First-principles data

C11H20N2Se3 (P1) was studied in vdW-DF (remark: doubtful: it includes the strain energy of another functional's geometry), where its formation energy equals -0.09 eV atom⁻¹.

As1 Bi1 La2 (P4/mmm) was studied in r²SCAN+rVV10, where its density of states within about 0.2 eV of the Fermi energy equals 0.064 states/eV per atom.

Within DFT (LDA), Cd1 Ga2 La3 Rh2 (Amm2) (on the lattice of La3Rh2InGa2) is found to have a density of states within about 0.2 eV of the Fermi energy of 0.795 states/eV per atom.

Within DFT-r2SCAN, cubic perovskite BaSiO3 (remark: doubtful: two programs disagree under PBEsol) is found to have a calculated E_gap of 2.22 eV.

Within DFT-r2SCAN, B6 Co21 Mn2 (Fm-3m) is found to have a density of states within about 0.4 eV of the Fermi energy of 0.970 states/eV per atom, a DOS spin polarization near EF of -55.19 % and a largest atomic spin magnetic moment of 3.487 μ_B.

Within PET-OMat-S (machine-learned potential), In1 Y1 Zn4 (Cmmm) is found to have a frequency of the lowest Γ-point optical mode (negative values denote imaginary frequencies) of -28.06 cm-1.

ZrPdSi (P-62m) was studied in vdW-DF-C09, where its calculated E_gap equals 0.00 eV.

Within DFT (LDA), Cd2 Fe3 Zn1 (P4/mmm) is found to have a bulk modulus B of 152 GPa.

Within DFT-HSE06, CaPbSn2Te4 (Imma) (Imma order with 62% unlike pairs) is found to have a formation energy of -0.69 eV atom⁻¹.

Within HSE06+BSE, Al1 Ba1 F1 O4 Sr2 (I4/mcm) (-2.4% biaxial strain in the (110) plane) is found to have a binding energy Eb of the lowest-energy direct exciton of 0.742 eV and a refractive index at 589 nm including excitonic effects of 1.913.

Within PET-OMat-S (machine-learned potential), Pb2 S1 Se1 (I41/amd) is found to have a formation energy of -0.55 eV atom⁻¹.

Mn1 Mo1 Rh2 (P4/mmm) was studied in DFT-PBEsol (remark: not the ground state), where its net magnetic moment μ equals 0.78 Bohr magnetons per atom.

Within HISS, C4H11NO2S (Pmn21) (+1.12% shear strain between [100] and [001]) is found to have a calculated E_gap of 8.56 eV.

Within DFT-r2SCAN, Ba3 C3 N3 Rh1 (P63/m) is found to have a hole effective mass (harmonic mean over directions) of 1.409 m_0.

Within DFT-PBEsol, Ba2 O9 Sr1 Ti3 (Cm) is found to have a formation energy of -3.27 eV atom⁻¹.

Al1 Au2 Fe1 O4 (R-3m) was studied in DFT-PBEsol (remark: doubtful), where its atomic volume equals 10.9 Å³ per atom.

Hf3 S1 Se3 Te2 (Cm) (-2.25% uniaxial strain along [010], other dimensions held) was studied in r²SCAN+rVV10, where its density of states within about 0.2 eV of the Fermi energy equals 0.086 states/eV per atom, its elastic strain energy equals 5.173 meV/atom and its tension-positive uniaxial stress equals -2.506 GPa.

PrPtPdIn (P63mc) was studied in MACE-MPA-0 (machine-learned potential), where its frequency of the lowest Γ-point optical mode (negative values denote imaginary frequencies) equals 48.43 cm-1.

Ca1 Ga2 Se2 Te2 (Cccm) (+3.6% biaxial strain in the (001) plane, other dimensions held) was studied in DFT-r2SCAN, where its hole effective mass (harmonic mean over directions) equals 0.593 m_0, its elastic strain energy equals 19.46 meV/atom and its average in-plane normal stress (+ tensile, − compressive) equals 2.764 GPa.

Within EAM (force field), Fe1 Zr5 (C2/m) (remark: without LO-TO splitting) is found to have a highest optical phonon frequency at Γ of 230 cm-1.

Within DFT-PBEsol, Ba1 Cu5 Mg5 Sr1 (Pmmm) is found to have an atomic volume of 20.9 Å³ per atom.

Within DFT-HSE06, Cu3 Hg5 (P4/mmm) (remark: doubtful: it relaxed to a cell whose proportions differ from the given one's by over 8%) is found to have a calculated E_gap of 0.00 eV.

Ge3 O8 Pb1 (C2/m) was studied in DFT-r2SCAN, where its hole effective mass (harmonic mean over directions) equals 1.446 m_0.

Al4 Ga1 P5 (I-4) was studied in GFN1-xTB (tight binding), where its C44 equals 46.08 GPa, its VRH Poisson's ratio equals 0.262, its calculated Vickers hardness (empirical relation) equals 5.467 GPa, its longitudinal wave velocity of the polycrystalline aggregate equals 6.630 km s⁻¹, its vt (polycrystal) equals 3.764 km s⁻¹ and its elastic Debye temperature θD equals 447.3 K.